Computed values

Compound; System; Method; Remark; ¹⁷O quadrupole coupling constant (C_Q) [MHz]; Electric field gradient asymmetry parameter
amorphous InGaZnO₄ with a low mass density of 5.24 g cm⁻³; "O atom (neighbours Ga at 1.87 Å (which has 4 O), Zn at 1.89 Å (3 O), Zn at 2.06 Å (4 O), Zn at 2.12 Å (4 O); 3.26 Å from the defect) at an O vacancy (charge +2; the missing O was bonded to 2 Ga and 2 Zn; nearest metals Zn at 1.8 Å, Zn at 2.5 Å, Ga at 2.5 Å, Ga at 2.6 Å and Zn at 3.5 Å)"; LAK on r2SCAN geometries; "such values missed their lab check; a learned potential made the glass; includes a lasting rearrangement of the glass; the sign means little, as η is near 1"; 2.54; 0.92